Task: estimate the DFT-HSE06 result for Ti3HfGe2 (space group I4mm).
Answer: atomic volume 17 Å³/atom

Q: What does BLYP give for Zn2Cd2MgS5 (space group Imm2) (+1% biaxial strain parallel to (001))?
A: The atomic volume is 25 Å³/atom.